Computed values

## ZrTi3O8 (P1), on the lattice of Hf3ZrO8
DFT-r2SCAN results
calculated band gap: 2.74 eV